Simulation summary

We ran DFT-PBEsol on a copper-on-cadmium substitution (site 3 of 6) in triclinic Cd$_{6}$STe$_{6}$Zn (No. 1) (1/12 substitution) and found that its substitution energy is 1.12 eV. We ran MS-PBEl on Mg substituting for Na (site 1 of 2) in Na2AgPbCl6 (R3) (1 in 8) (remark: doubtful: it includes the strain energy of another functional's geometry) and found that its substitution energy is -1.72 eV. When a tellurium-on-indium substitution in tetragonal indium bismuthide (InBi) (No. 129) (1/16 substitution) is calculated with DFT-HSE06 (remark: doubtful), the substitution energy is 0.68 eV. When Sn substituting for Si in Zr2Ge3SiN8 (R3m) (1 in 4) is calculated with DFT-r2SCAN, the substitution energy is 2.39 eV. We ran DFT-r2SCAN on a niobium-on-tantalum substitution (4-fold site) in triclinic S$_{7}$Ta$_{2}$TeW$_{2}$ (No. 1) (1/4 substitution) (remark: doubtful: it includes the strain energy of another functional's geometry) and found that its substitution energy is -0.14 eV. When a niobium-on-titanium substitution in cubic Cu$_{4}$RhTi (No. 216) (1/4 substitution) is calculated with r2SCAN+SOC, the substitution energy is 0.23 eV. We ran r2SCAN+D3(BJ) on Br substituting for I (next to 2 Cd) in CdZnI4 (P-4m2) (1 in 16) and found that its substitution energy is -0.34 eV. When a germanium-on-silicon substitution (9-fold site) in monoclinic Ir$_{2}$Si$_{2}$TaZr (No. 11) (1/8 substitution) is calculated with DFT-r2SCAN, the substitution energy is 0.92 eV. We ran SG4 on Zn substituting for Ga (site 1 of 2) in InGa2Al3Sb6 (Pm) (1 in 8) (remark: doubtful: it includes the strain energy of another functional's geometry) and found that its substitution energy is 0.38 eV. When a silver-on-zinc substitution in monoclinic RhY$_{6}$Zn (No. 12) (1/4 substitution) is calculated with r2SCAN+SOC (remark: doubtful: it includes the strain energy of another functional's geometry), the substitution energy is 0.25 eV. When a strontium-on-lanthanum substitution (18-fold site) in tetragonal CoGe$_{4}$La$_{2}$Pd$_{3}$ (No. 99) (1/8 substitution) is calculated with MACE-MPA-0 (machine-learned potential), the substitution energy is 1.03 eV. When an aluminum-on-cadmium substitution in stannite CdCu$_{2}$SnTe$_{4}$ (1/4 substitution) is calculated with DFT-HSE06 (remark: doubtful: it includes the strain energy of another functional's geometry), the substitution energy is 0.49 eV. We ran r2SCAN+SOC on Ga substituting for Si in CaPtSi (P213) (1 in 16) (remark: doubtful) and found that its substitution energy is 0.52 eV. We ran vdW-DF-C09 on a calcium-on-tin substitution in tetragonal O$_{4}$Sn$_{2}$Ti (No. 135) (1/8 substitution) (remark: doubtful: it includes the strain energy of another functional's geometry) and found that its substitution energy is -3.59 eV. When a selenium-on-oxygen substitution (next to 4 La) in pyrochlore lanthanum zirconate (1/28 substitution) is calculated with SevenNet-0 (machine-learned potential), the substitution energy is 5.90 eV. We ran BLYP on Na substituting for V in zircon-type LuVO4 (I41/amd) (1 in 6) (remark: doubtful: it includes the strain energy of another functional's geometry) and found that its substitution energy is 12.51 eV. When a cadmium-on-chromium substitution (4-fold site) in cubic C$_{6}$Cr$_{23}$ (No. 225) (1/23 substitution) is calculated with DFT-PBEsol, the substitution energy is 1.89 eV. When a manganese-on-magnesium substitution (next to 12 Mg) in hexagonal BiCuMg$_{14}$ (No. 187) (1/28 substitution) is calculated with DFT-PBEsol, the substitution energy is 0.90 eV. We ran DFT-HSE06 on a calcium-on-barium substitution (4-fold site) in monoclinic Ba$_{3}$Sb$_{3}$Y (No. 15) (1/12 substitution) and found that its substitution energy is 0.41 eV. We ran DFT (LDA) on Ta substituting for Zn in LiNbO3-type ZnSnO3 (R3c) (1 in 8) (remark: doubtful: it includes the strain energy of another functional's geometry) and found that its substitution energy is -1.37 eV. When a chlorine-on-nitrogen substitution in tetragonal CaNRh (No. 123) (1/8 substitution) is calculated with WC (remark: doubtful: it includes the strain energy of another functional's geometry), the substitution energy is 1.15 eV. We ran PET-OMat-S (machine-learned potential) on an arsenic-on-silicon substitution (5-fold site) in tetragonal IrSi$_{3}$Y (No. 107) (1/15 substitution) and found that its substitution energy is 0.23 eV. We ran MACE-MPA-0 (machine-learned potential) on a tungsten-on-molybdenum substitution (site 1 of 2) in monoclinic C$_{7}$Mo$_{2}$NbTa$_{4}$ (No. 8) (1/6 substitution) and found that its substitution energy is 0.13 eV. We ran DFT-r2SCAN on an indium-on-cadmium substitution (site 2 of 6) in trigonal cadmium oxide (CdO) (No. 156) (1/24 substitution) (remark: doubtful) and found that its substitution energy is -1.32 eV. We ran AM05 on a silver-on-magnesium substitution in tetragonal HgMgSe$_{2}$ (No. 122) (1/10 substitution) (remark: doubtful: it includes the strain energy of another functional's geometry) and found that its substitution energy is 2.96 eV. When a rhodium-on-selenium substitution (site 1 of 3) in monoclinic hafnium triselenide (HfSe$_{3}$) (No. 11) (1/24 substitution) is calculated with PET-OMat-S+D3(BJ) (machine-learned potential), the substitution energy is 1.43 eV. We ran DFT-r2SCAN on Cr substituting for Rh in NaRhSe2 (R-3m) (1 in 7) and found that its substitution energy is -0.97 eV. When Sn substituting for Ga (site 5 of 7) in Ga7AlSb8 (Cm) (1 in 21) is calculated with r2SCAN+SOC (remark: doubtful: it includes the strain energy of another functional's geometry), the substitution energy is 1.07 eV. We ran DFT (LDA) on Br substituting for Se (site 1 of 4) in TaWS2Se2 (Pm) (1 in 8) (remark: doubtful: it includes the strain energy of another functional's geometry) and found that its substitution energy is -0.12 eV. When Ti substituting for Hf in Hf2Zr7 (P-62m) (1 in 6) is calculated with DFT-PBEsol, the substitution energy is 0.06 eV. When Bi substituting for W (11-fold site) in WAl4 (P1) (1 in 6) is calculated with WC (remark: doubtful: it includes the strain energy of another functional's geometry), the substitution energy is 3.22 eV. When a platinum-on-nickel substitution (6-fold site) in orthorhombic La$_{7}$Ni$_{16}$ (No. 42) (1/32 substitution) is calculated with MACE-MPA-0 (machine-learned potential), the substitution energy is -1.32 eV.